{"formula": "MnCoGa4", "sg": "P42/mmc", "xc": "r²SCAN", "net spin moment [μB/atom]": 0.28}
{"formula": "Co6TaTi2Ge3", "sg": "Immm", "xc": "r²SCAN", "net spin moment [μB/atom]": 0.58}
{"formula": "ZnLi2Cl4", "sg": "I-4", "xc": "r²SCANh", "net spin moment [μB/atom]": 0.00}
{"formula": "RhCeCaAs2", "sg": "P63mc", "xc": "r²SCAN", "net spin moment [μB/atom]": 0.00}
{"formula": "Ru3Ni2Hf3B2", "sg": "P2/m", "xc": "r²SCAN", "net spin moment [μB/atom]": 0.00}
{"formula": "TaMoO4", "sg": "C2/m", "xc": "r²SCAN", "net spin moment [μB/atom]": 0.00}
{"formula": "UAsP", "sg": "P4/nmm", "xc": "r²SCAN+rVV10", "net spin moment [μB/atom]": 0.00}
{"formula": "Cr2TiVO8", "sg": "Imm2", "xc": "r²SCAN+U", "net spin moment [μB/atom]": 0.42}
{"formula": "RbKCrBr4", "sg": "P21", "xc": "r²SCAN+rVV10", "net spin moment [μB/atom]": 0.00}
{"formula": "CdCuPd2", "sg": "P4/mmm", "xc": "r²SCAN", "net spin moment [μB/atom]": 0.00}
{"formula": "Cs2SbCl6", "sg": "Fm-3m", "xc": "PBE", "net spin moment [μB/atom]": 0.00}
{"formula": "MnK2Cl4", "sg": "I4/mmm", "xc": "r²SCAN+U", "net spin moment [μB/atom]": 0.00}
{"formula": "Ga2AgNaTe4", "sg": "I-4m2", "xc": "HSEsol", "net spin moment [μB/atom]": 0.00}
{"formula": "CrO5P", "sg": "P4/n", "xc": "r²SCAN+U+rVV10", "net spin moment [μB/atom]": 0.14}
{"formula": "Al3CuNi2Hf3", "sg": "P-62m", "xc": "r²SCAN", "net spin moment [μB/atom]": 0.00}
{"formula": "SnIn3Y4", "sg": "Im-3m", "xc": "PBE", "net spin moment [μB/atom]": 0.00}
{"formula": "Lu2TlFrSe4", "sg": "R-3m", "xc": "HSEsol", "net spin moment [μB/atom]": 0.00}
{"formula": "ErOF", "sg": "P4/nmm", "xc": "r²SCAN", "remark": "4f moments left out", "net spin moment [μB/atom]": 0.00}
{"formula": "YAuGe", "sg": "P-6m2", "xc": "r²SCAN", "net spin moment [μB/atom]": 0.00}
{"formula": "FeGdB2", "sg": "Pnma", "xc": "r²SCAN", "net spin moment [μB/atom]": 1.49}
{"formula": "Hg3Cl2", "sg": "I4/mmm", "xc": "r²SCAN+rVV10", "net spin moment [μB/atom]": 0.00}
{"formula": "Sr2PtZnAs2", "sg": "Pmmn", "xc": "PBE", "net spin moment [μB/atom]": 0.00}
{"formula": "Sr3MgTa2O9", "sg": "P-3m1", "xc": "r²SCAN", "net spin moment [μB/atom]": 0.00}
{"formula": "Rb2Tl(BF4)3", "sg": "Imm2", "xc": "PBE", "net spin moment [μB/atom]": 0.00}
{"formula": "GaMg2NaS4", "sg": "I-42m", "xc": "r²SCAN", "net spin moment [μB/atom]": 0.00}
{"formula": "TcMn2RbN4", "sg": "I-42m", "xc": "PBE0", "net spin moment [μB/atom]": 0.00}
{"formula": "TaCuNa2Te4", "sg": "I222", "xc": "r²SCAN+rVV10", "net spin moment [μB/atom]": 0.00}
{"formula": "Li3BAs2Se8", "sg": "P1", "xc": "r²SCAN", "net spin moment [μB/atom]": 0.00}
{"formula": "Be4MoNb", "sg": "P-3m1", "xc": "r²SCAN", "net spin moment [μB/atom]": 0.00}
{"formula": "alpha-Fe2O3", "sg": "R-3c", "xc": "r²SCAN+U", "net spin moment [μB/atom]": 0.00, "observed": "saturation moment per atom 0.002 μB (α (hematite), in a saturating field, along perpendicular to [111], weak ferromagnetic moment of canted antiferromagnet)"}
{"formula": "PdRu4Mo3", "sg": "P-6m2", "xc": "r²SCAN", "net spin moment [μB/atom]": 0.00}
{"formula": "Ba4NI5", "sg": "I222", "xc": "r²SCAN+rVV10", "net spin moment [μB/atom]": 0.00}